When gaseous WCl5 (N2 bath gas at 100 Pa, reactant at 10 Pa) is calculated with unimolecular rate theory on CCSD(T)//PBE0-D3(BJ) (remark: the same calculation in ωB97M-V missed its lab check on main-group rates; spin-orbit coupling is treated only roughly), the log10 of the upper limit to the total single-step unimolecular decomposition rate in s⁻¹ at 100 °C is -19.3, the log10 of the upper limit to the total single-step unimolecular decomposition rate in s⁻¹ at 200 °C is -11.7, the log10 of the upper limit to the total single-step unimolecular decomposition rate in s⁻¹ at 300 °C is -6.9, the log10 of the upper limit to the total single-step unimolecular decomposition rate in s⁻¹ at 400 °C is -3.6 and the temperature at which the maximum estimate of the total one-step unimolecular dissociation rate reaches 0.01 s⁻¹ is 470 °C. When gaseous HfF3 (N2 bath gas at 100 Pa, reactant at 10 Pa) is calculated with unimolecular rate theory on CCSD(T)//PBE0-D3(BJ) (remark: the same calculation in ωB97M-V missed its lab check on main-group rates), the log10 of the upper limit to the total single-step unimolecular decomposition rate in s⁻¹ at 100 °C is -74.6, the log10 of the upper limit to the total single-step unimolecular decomposition rate in s⁻¹ at 200 °C is -56.0, the log10 of the upper limit to the total single-step unimolecular decomposition rate in s⁻¹ at 300 °C is -43.9 and the log10 of the upper limit to the total single-step unimolecular decomposition rate in s⁻¹ at 400 °C is -35.5. We ran unimolecular rate theory on ωB97M-V//PBE0-D3(BJ) on gaseous CH3CH2C(O)CHCHCCH (N2 bath gas at 100 Pa, reactant at 10 Pa) (remark: this method missed its lab check on main-group rates; faster routes may be missing) and found that its log10 of the upper limit to the total single-step unimolecular decomposition rate in s⁻¹ at 100 °C is -23.4, its log10 of the upper limit to the total single-step unimolecular decomposition rate in s⁻¹ at 200 °C is -14.1, its log10 of the upper limit to the total single-step unimolecular decomposition rate in s⁻¹ at 300 °C is -8.0, its log10 of the upper limit to the total single-step unimolecular decomposition rate in s⁻¹ at 400 °C is -3.7 and its temperature at which the maximum estimate of the total one-step unimolecular dissociation rate reaches 0.01 s⁻¹ is 450 °C. We ran unimolecular rate theory on CCSD(T)//PBE0-D3(BJ) on gaseous OCHCHCO (10 Pa in 100 Pa of N2) (remark: the same calculation in ωB97M-V missed its lab check on main-group rates; faster routes may be missing; the fastest channel needs a change of spin, so may be far slower; a species has a lower, rearranged form) and found that its log10 of the upper limit to the total single-step unimolecular decomposition rate in s⁻¹ at 100 °C is -25.7, its log10 of the upper limit to the total single-step unimolecular decomposition rate in s⁻¹ at 200 °C is -17.0, its log10 of the upper limit to the total single-step unimolecular decomposition rate in s⁻¹ at 300 °C is -11.5, its log10 of the upper limit to the total single-step unimolecular decomposition rate in s⁻¹ at 400 °C is -7.6 and its temperature at which the maximum estimate of the total one-step unimolecular dissociation rate reaches 0.01 s⁻¹ is 645 °C. When gaseous Hdmpd (10 Pa in 100 Pa of N2, Hdmpd: 2,4-dimethyl-1,3-pentadiene, dmpd: 2,4-dimethylpentadienyl) is calculated with unimolecular rate theory on r2SCAN-D4//PBE0-D3(BJ) (remark: the same calculation in ωB97M-V missed its lab check on main-group rates; faster routes may be missing), the log10 of the upper limit to the total single-step unimolecular decomposition rate in s⁻¹ at 100 °C is -25.2, the log10 of the upper limit to the total single-step unimolecular decomposition rate in s⁻¹ at 200 °C is -15.8, the log10 of the upper limit to the total single-step unimolecular decomposition rate in s⁻¹ at 300 °C is -9.7, the log10 of the upper limit to the total single-step unimolecular decomposition rate in s⁻¹ at 400 °C is -5.3 and the temperature at which the maximum estimate of the total one-step unimolecular dissociation rate reaches 0.01 s⁻¹ is 505 °C. When gaseous CH2ICHO (N2 bath gas at 100 Pa, reactant at 10 Pa) is calculated with unimolecular rate theory on ωB97M(2)//PBE0-D3(BJ) (remark: the same calculation in ωB97M-V missed its lab check on main-group rates; faster routes may be missing), the log10 of the upper limit to the total single-step unimolecular decomposition rate in s⁻¹ at 100 °C is -13.1, the log10 of the upper limit to the total single-step unimolecular decomposition rate in s⁻¹ at 200 °C is -7.5, the log10 of the upper limit to the total single-step unimolecular decomposition rate in s⁻¹ at 300 °C is -3.9, the log10 of the upper limit to the total single-step unimolecular decomposition rate in s⁻¹ at 400 °C is -1.5 and the temperature at which the maximum estimate of the total one-step unimolecular dissociation rate reaches 0.01 s⁻¹ is 375 °C. We ran unimolecular rate theory on r2SCAN-D4//PBE0-D3(BJ) on gaseous SiBr4 (N2 bath gas at 100 Pa, reactant at 10 Pa) (remark: the same calculation in ωB97M-V missed its lab check on main-group rates) and found that its log10 of the upper limit to the total single-step unimolecular decomposition rate in s⁻¹ at 100 °C is -32.0, its log10 of the upper limit to the total single-step unimolecular decomposition rate in s⁻¹ at 200 °C is -22.1, its log10 of the upper limit to the total single-step unimolecular decomposition rate in s⁻¹ at 300 °C is -15.8 and its log10 of the upper limit to the total single-step unimolecular decomposition rate in s⁻¹ at 400 °C is -11.4. We ran unimolecular rate theory on ωB97M(2)//PBE0-D3(BJ) on gaseous CH3CH(CH3)CHC(CH3)CH3 (N2 bath gas at 100 Pa, reactant at 10 Pa) (remark: the same calculation in ωB97M-V missed its lab check on main-group rates; faster routes may be missing) and found that its log10 of the upper limit to the total single-step unimolecular decomposition rate in s⁻¹ at 100 °C is -24.2, its log10 of the upper limit to the total single-step unimolecular decomposition rate in s⁻¹ at 200 °C is -15.0, its log10 of the upper limit to the total single-step unimolecular decomposition rate in s⁻¹ at 300 °C is -9.0, its log10 of the upper limit to the total single-step unimolecular decomposition rate in s⁻¹ at 400 °C is -4.7 and its temperature at which the maximum estimate of the total one-step unimolecular dissociation rate reaches 0.01 s⁻¹ is 485 °C. We ran unimolecular rate theory on ωB97M-V//PBE0-D3(BJ) on gaseous CH3CH(CH3)CH(CH3)CH3 (N2 bath gas at 100 Pa, reactant at 10 Pa) (remark: this method missed its lab check on main-group rates; faster routes may be missing) and found that its log10 of the upper limit to the total single-step unimolecular decomposition rate in s⁻¹ at 100 °C is -27.6, its log10 of the upper limit to the total single-step unimolecular decomposition rate in s⁻¹ at 200 °C is -17.4, its log10 of the upper limit to the total single-step unimolecular decomposition rate in s⁻¹ at 300 °C is -10.7, its log10 of the upper limit to the total single-step unimolecular decomposition rate in s⁻¹ at 400 °C is -6.0 and its temperature at which the maximum estimate of the total one-step unimolecular dissociation rate reaches 0.01 s⁻¹ is 520 °C. We ran unimolecular rate theory on ωB97M-V//PBE0-D3(BJ) on gaseous EtCpH (10 Pa in 100 Pa of N2, EtCpH: 1-ethylcyclopentadiene) (remark: this method missed its lab check on main-group rates; faster routes may be missing) and found that its log10 of the upper limit to the total single-step unimolecular decomposition rate in s⁻¹ at 100 °C is -22.3, its log10 of the upper limit to the total single-step unimolecular decomposition rate in s⁻¹ at 200 °C is -13.6, its log10 of the upper limit to the total single-step unimolecular decomposition rate in s⁻¹ at 300 °C is -7.9, its log10 of the upper limit to the total single-step unimolecular decomposition rate in s⁻¹ at 400 °C is -3.9 and its temperature at which the maximum estimate of the total one-step unimolecular dissociation rate reaches 0.01 s⁻¹ is 460 °C. We ran unimolecular rate theory on PBE0-D3(BJ) on gaseous NbI4 (N2 bath gas at 100 Pa, reactant at 10 Pa) (remark: the same calculation in ωB97M-V missed its lab check on main-group rates) and found that its log10 of the upper limit to the total single-step unimolecular decomposition rate in s⁻¹ at 100 °C is -21.2, its log10 of the upper limit to the total single-step unimolecular decomposition rate in s⁻¹ at 200 °C is -13.7, its log10 of the upper limit to the total single-step unimolecular decomposition rate in s⁻¹ at 300 °C is -9.0, its log10 of the upper limit to the total single-step unimolecular decomposition rate in s⁻¹ at 400 °C is -5.8 and its temperature at which the maximum estimate of the total one-step unimolecular dissociation rate reaches 0.01 s⁻¹ is 585 °C. We ran unimolecular rate theory on r2SCAN-D4//PBE0-D3(BJ) on gaseous CH3CH2CH3 (N2 bath gas at 100 Pa, reactant at 10 Pa) (remark: the same calculation in ωB97M-V missed its lab check on main-group rates) and found that its log10 of the upper limit to the total single-step unimolecular decomposition rate in s⁻¹ at 100 °C is -27.3, its log10 of the upper limit to the total single-step unimolecular decomposition rate in s⁻¹ at 200 °C is -17.5, its log10 of the upper limit to the total single-step unimolecular decomposition rate in s⁻¹ at 300 °C is -11.2, its log10 of the upper limit to the total single-step unimolecular decomposition rate in s⁻¹ at 400 °C is -6.9 and its temperature at which the maximum estimate of the total one-step unimolecular dissociation rate reaches 0.01 s⁻¹ is 585 °C. We ran unimolecular rate theory on ωB97M(2)//PBE0-D3(BJ) on gaseous IrCl(CO)3 (N2 bath gas at 100 Pa, reactant at 10 Pa) (remark: the same calculation in ωB97M-V missed its lab check on main-group rates) and found that its log10 of the upper limit to the total single-step unimolecular decomposition rate in s⁻¹ at 100 °C is -3.4, its log10 of the upper limit to the total single-step unimolecular decomposition rate in s⁻¹ at 200 °C is 0.2, its log10 of the upper limit to the total single-step unimolecular decomposition rate in s⁻¹ at 300 °C is 2.3, its log10 of the upper limit to the total single-step unimolecular decomposition rate in s⁻¹ at 400 °C is 3.7 and its temperature at which the maximum estimate of the total one-step unimolecular dissociation rate reaches 0.01 s⁻¹ is 130 °C. When gaseous PF3 (10 Pa in 100 Pa of N2) is calculated with unimolecular rate theory on r2SCAN-D4//PBE0-D3(BJ) (remark: the same calculation in ωB97M-V missed its lab check on main-group rates), the log10 of the upper limit to the total single-step unimolecular decomposition rate in s⁻¹ at 100 °C is -60.8, the log10 of the upper limit to the total single-step unimolecular decomposition rate in s⁻¹ at 200 °C is -45.2, the log10 of the upper limit to the total single-step unimolecular decomposition rate in s⁻¹ at 300 °C is -35.1 and the log10 of the upper limit to the total single-step unimolecular decomposition rate in s⁻¹ at 400 °C is -28.0. We ran unimolecular rate theory on PBE0-D3(BJ) on gaseous AlH2(MeCp) (N2 bath gas at 100 Pa, reactant at 10 Pa) (remark: the same calculation in ωB97M-V missed its lab check on main-group rates) and found that its log10 of the upper limit to the total single-step unimolecular decomposition rate in s⁻¹ at 100 °C is -14.0, its log10 of the upper limit to the total single-step unimolecular decomposition rate in s⁻¹ at 200 °C is -8.2, its log10 of the upper limit to the total single-step unimolecular decomposition rate in s⁻¹ at 300 °C is -4.4, its log10 of the upper limit to the total single-step unimolecular decomposition rate in s⁻¹ at 400 °C is -1.8 and its temperature at which the maximum estimate of the total one-step unimolecular dissociation rate reaches 0.01 s⁻¹ is 390 °C. When gaseous Rh(acac)3 (10 Pa in 100 Pa of N2, acac: acetylacetonate) is calculated with unimolecular rate theory on PBE0-D3(BJ) (remark: the same calculation in ωB97M-V missed its lab check on main-group rates), the log10 of the upper limit to the total single-step unimolecular decomposition rate in s⁻¹ at 100 °C is -16.5, the log10 of the upper limit to the total single-step unimolecular decomposition rate in s⁻¹ at 200 °C is -8.3, the log10 of the upper limit to the total single-step unimolecular decomposition rate in s⁻¹ at 300 °C is -2.9, the log10 of the upper limit to the total single-step unimolecular decomposition rate in s⁻¹ at 400 °C is 0.8 and the temperature at which the maximum estimate of the total one-step unimolecular dissociation rate reaches 0.01 s⁻¹ is 320 °C. We ran unimolecular rate theory on CCSD(T)//PBE0-D3(BJ) on gaseous MoOF (N2 bath gas at 100 Pa, reactant at 10 Pa) (remark: the same calculation in ωB97M-V missed its lab check on main-group rates) and found that its log10 of the upper limit to the total single-step unimolecular decomposition rate in s⁻¹ at 100 °C is -71.5, its log10 of the upper limit to the total single-step unimolecular decomposition rate in s⁻¹ at 200 °C is -54.3, its log10 of the upper limit to the total single-step unimolecular decomposition rate in s⁻¹ at 300 °C is -43.2 and its log10 of the upper limit to the total single-step unimolecular decomposition rate in s⁻¹ at 400 °C is -35.3. When gaseous RuCl4 (10 Pa in 100 Pa of N2) is calculated with unimolecular rate theory on ωB97M(2)//PBE0-D3(BJ) (remark: the same calculation in ωB97M-V missed its lab check on main-group rates; the fastest channel needs a change of spin, so may be far slower; a ground state's spin is unsure), the log10 of the upper limit to the total single-step unimolecular decomposition rate in s⁻¹ at 100 °C is -20.1, the log10 of the upper limit to the total single-step unimolecular decomposition rate in s⁻¹ at 200 °C is -12.5, the log10 of the upper limit to the total single-step unimolecular decomposition rate in s⁻¹ at 300 °C is -8.1, the log10 of the upper limit to the total single-step unimolecular decomposition rate in s⁻¹ at 400 °C is -5.0 and the temperature at which the maximum estimate of the total one-step unimolecular dissociation rate reaches 0.01 s⁻¹ is 550 °C. When gaseous CH3NH2 (N2 bath gas at 100 Pa, reactant at 10 Pa) is calculated with unimolecular rate theory on ωB97M-V//PBE0-D3(BJ) (remark: this method missed its lab check on main-group rates), the log10 of the upper limit to the total single-step unimolecular decomposition rate in s⁻¹ at 100 °C is -33.3, the log10 of the upper limit to the total single-step unimolecular decomposition rate in s⁻¹ at 200 °C is -23.1, the log10 of the upper limit to the total single-step unimolecular decomposition rate in s⁻¹ at 300 °C is -16.6 and the log10 of the upper limit to the total single-step unimolecular decomposition rate in s⁻¹ at 400 °C is -12.0. We ran unimolecular rate theory on CCSD(T)//PBE0-D3(BJ) on gaseous PtF2 (N2 bath gas at 100 Pa, reactant at 10 Pa) (remark: the same calculation in ωB97M-V missed its lab check on main-group rates; spin-orbit coupling is treated only roughly) and found that its log10 of the upper limit to the total single-step unimolecular decomposition rate in s⁻¹ at 100 °C is -48.7, its log10 of the upper limit to the total single-step unimolecular decomposition rate in s⁻¹ at 200 °C is -36.2, its log10 of the upper limit to the total single-step unimolecular decomposition rate in s⁻¹ at 300 °C is -28.0 and its log10 of the upper limit to the total single-step unimolecular decomposition rate in s⁻¹ at 400 °C is -22.3. We ran unimolecular rate theory on ωB97M(2)//PBE0-D3(BJ) on gaseous TaBr5 (N2 bath gas at 100 Pa, reactant at 10 Pa) (remark: the same calculation in ωB97M-V missed its lab check on main-group rates) and found that its log10 of the upper limit to the total single-step unimolecular decomposition rate in s⁻¹ at 100 °C is -21.3, its log10 of the upper limit to the total single-step unimolecular decomposition rate in s⁻¹ at 200 °C is -13.2, its log10 of the upper limit to the total single-step unimolecular decomposition rate in s⁻¹ at 300 °C is -8.0, its log10 of the upper limit to the total single-step unimolecular decomposition rate in s⁻¹ at 400 °C is -4.5 and its temperature at which the maximum estimate of the total one-step unimolecular dissociation rate reaches 0.01 s⁻¹ is 505 °C. We ran unimolecular rate theory on r2SCAN-D4//PBE0-D3(BJ) on gaseous Al(CH3)2I (10 Pa in 100 Pa of N2) (remark: the same calculation in ωB97M-V missed its lab check on main-group rates) and found that its log10 of the upper limit to the total single-step unimolecular decomposition rate in s⁻¹ at 100 °C is -25.8, its log10 of the upper limit to the total single-step unimolecular decomposition rate in s⁻¹ at 200 °C is -16.5, its log10 of the upper limit to the total single-step unimolecular decomposition rate in s⁻¹ at 300 °C is -10.4, its log10 of the upper limit to the total single-step unimolecular decomposition rate in s⁻¹ at 400 °C is -6.2 and its temperature at which the maximum estimate of the total one-step unimolecular dissociation rate reaches 0.01 s⁻¹ is 545 °C. We ran unimolecular rate theory on ωB97M(2)//PBE0-D3(BJ) on gaseous Al(iPr-amd)Cl2 (10 Pa in 100 Pa of N2, iPr-amd: N,N'-diisopropylacetamidinate) (remark: the same calculation in ωB97M-V missed its lab check on main-group rates) and found that its log10 of the upper limit to the total single-step unimolecular decomposition rate in s⁻¹ at 100 °C is -22.6, its log10 of the upper limit to the total single-step unimolecular decomposition rate in s⁻¹ at 200 °C is -14.1, its log10 of the upper limit to the total single-step unimolecular decomposition rate in s⁻¹ at 300 °C is -8.1, its log10 of the upper limit to the total single-step unimolecular decomposition rate in s⁻¹ at 400 °C is -3.8 and its temperature at which the maximum estimate of the total one-step unimolecular dissociation rate reaches 0.01 s⁻¹ is 455 °C. When gaseous Cu(acac)2 (10 Pa in 100 Pa of N2, acac: acetylacetonate) is calculated with unimolecular rate theory on PBE0-D3(BJ) (remark: the same calculation in ωB97M-V missed its lab check on main-group rates), the log10 of the upper limit to the total single-step unimolecular decomposition rate in s⁻¹ at 100 °C is -18.7, the log10 of the upper limit to the total single-step unimolecular decomposition rate in s⁻¹ at 200 °C is -11.6, the log10 of the upper limit to the total single-step unimolecular decomposition rate in s⁻¹ at 300 °C is -6.8, the log10 of the upper limit to the total single-step unimolecular decomposition rate in s⁻¹ at 400 °C is -3.0 and the temperature at which the maximum estimate of the total one-step unimolecular dissociation rate reaches 0.01 s⁻¹ is 430 °C. We ran unimolecular rate theory on CCSD(T)//PBE0-D3(BJ) on gaseous Al(Me-amd)Cl2 (10 Pa in 100 Pa of N2, Me-amd: N,N'-dimethylacetamidinate) (remark: the same calculation in ωB97M-V missed its lab check on main-group rates) and found that its log10 of the upper limit to the total single-step unimolecular decomposition rate in s⁻¹ at 100 °C is -22.8, its log10 of the upper limit to the total single-step unimolecular decomposition rate in s⁻¹ at 200 °C is -15.0, its log10 of the upper limit to the total single-step unimolecular decomposition rate in s⁻¹ at 300 °C is -10.0, its log10 of the upper limit to the total single-step unimolecular decomposition rate in s⁻¹ at 400 °C is -6.4 and its temperature at which the maximum estimate of the total one-step unimolecular dissociation rate reaches 0.01 s⁻¹ is 585 °C. We ran unimolecular rate theory on CCSD(T)//PBE0-D3(BJ) on gaseous RuO2 (N2 bath gas at 100 Pa, reactant at 10 Pa) (remark: the same calculation in ωB97M-V missed its lab check on main-group rates; the fastest channel needs a change of spin, so may be far slower; a large T1 diagnostic; spin-orbit coupling is treated only roughly) and found that its log10 of the upper limit to the total single-step unimolecular decomposition rate in s⁻¹ at 100 °C is -64.1, its log10 of the upper limit to the total single-step unimolecular decomposition rate in s⁻¹ at 200 °C is -48.5, its log10 of the upper limit to the total single-step unimolecular decomposition rate in s⁻¹ at 300 °C is -38.4 and its log10 of the upper limit to the total single-step unimolecular decomposition rate in s⁻¹ at 400 °C is -31.3. When gaseous Ir(acac)(cod) (10 Pa in 100 Pa of N2, acac: acetylacetonate, cod: 1,5-cyclooctadiene) is calculated with unimolecular rate theory on ωB97M-V//PBE0-D3(BJ) (remark: this method missed its lab check on main-group rates; faster routes may be missing), the log10 of the upper limit to the total single-step unimolecular decomposition rate in s⁻¹ at 100 °C is -22.8, the log10 of the upper limit to the total single-step unimolecular decomposition rate in s⁻¹ at 200 °C is -13.4, the log10 of the upper limit to the total single-step unimolecular decomposition rate in s⁻¹ at 300 °C is -7.2, the log10 of the upper limit to the total single-step unimolecular decomposition rate in s⁻¹ at 400 °C is -2.9 and the temperature at which the maximum estimate of the total one-step unimolecular dissociation rate reaches 0.01 s⁻¹ is 425 °C. When gaseous Mo(acac)3 (10 Pa in 100 Pa of N2, acac: acetylacetonate) is calculated with unimolecular rate theory on ωB97M-V//PBE0-D3(BJ) (remark: this method missed its lab check on main-group rates), the log10 of the upper limit to the total single-step unimolecular decomposition rate in s⁻¹ at 100 °C is -24.0, the log10 of the upper limit to the total single-step unimolecular decomposition rate in s⁻¹ at 200 °C is -15.9, the log10 of the upper limit to the total single-step unimolecular decomposition rate in s⁻¹ at 300 °C is -10.6, the log10 of the upper limit to the total single-step unimolecular decomposition rate in s⁻¹ at 400 °C is -6.9 and the temperature at which the maximum estimate of the total one-step unimolecular dissociation rate reaches 0.01 s⁻¹ is 590 °C. We ran unimolecular rate theory on PBE0-D3(BJ) on gaseous Al(EtCp)Cl2 (N2 bath gas at 100 Pa, reactant at 10 Pa) (remark: the same calculation in ωB97M-V missed its lab check on main-group rates) and found that its log10 of the upper limit to the total single-step unimolecular decomposition rate in s⁻¹ at 100 °C is -13.5, its log10 of the upper limit to the total single-step unimolecular decomposition rate in s⁻¹ at 200 °C is -7.8, its log10 of the upper limit to the total single-step unimolecular decomposition rate in s⁻¹ at 300 °C is -4.1, its log10 of the upper limit to the total single-step unimolecular decomposition rate in s⁻¹ at 400 °C is -1.5 and its temperature at which the maximum estimate of the total one-step unimolecular dissociation rate reaches 0.01 s⁻¹ is 380 °C. We ran unimolecular rate theory on CCSD(T)//PBE0-D3(BJ) on gaseous CH3CHCCCH2 (N2 bath gas at 100 Pa, reactant at 10 Pa) (remark: the same calculation in ωB97M-V missed its lab check on main-group rates; faster routes may be missing) and found that its log10 of the upper limit to the total single-step unimolecular decomposition rate in s⁻¹ at 100 °C is -28.9, its log10 of the upper limit to the total single-step unimolecular decomposition rate in s⁻¹ at 200 °C is -19.1, its log10 of the upper limit to the total single-step unimolecular decomposition rate in s⁻¹ at 300 °C is -12.6, its log10 of the upper limit to the total single-step unimolecular decomposition rate in s⁻¹ at 400 °C is -8.0 and its temperature at which the maximum estimate of the total one-step unimolecular dissociation rate reaches 0.01 s⁻¹ is 600 °C. When gaseous Ir(CH2CHCHCH2)Cp (N2 bath gas at 100 Pa, reactant at 10 Pa) is calculated with unimolecular rate theory on ωB97M-V//PBE0-D3(BJ) (remark: this method missed its lab check on main-group rates; the fastest channel needs a change of spin, so may be far slower), the log10 of the upper limit to the total single-step unimolecular decomposition rate in s⁻¹ at 100 °C is -40.9, the log10 of the upper limit to the total single-step unimolecular decomposition rate in s⁻¹ at 200 °C is -28.4, the log10 of the upper limit to the total single-step unimolecular decomposition rate in s⁻¹ at 300 °C is -20.1, the log10 of the upper limit to the total single-step unimolecular decomposition rate in s⁻¹ at 400 °C is -14.1 and the temperature at which the maximum estimate of the total one-step unimolecular dissociation rate reaches 0.01 s⁻¹ is 765 °C. We ran unimolecular rate theory on ωB97M-V//PBE0-D3(BJ) on gaseous C2H2 (N2 bath gas at 100 Pa, reactant at 10 Pa) (remark: this method missed its lab check on main-group rates; faster routes may be missing) and found that its log10 of the upper limit to the total single-step unimolecular decomposition rate in s⁻¹ at 100 °C is -65.9, its log10 of the upper limit to the total single-step unimolecular decomposition rate in s⁻¹ at 200 °C is -49.3, its log10 of the upper limit to the total single-step unimolecular decomposition rate in s⁻¹ at 300 °C is -38.5 and its log10 of the upper limit to the total single-step unimolecular decomposition rate in s⁻¹ at 400 °C is -30.9.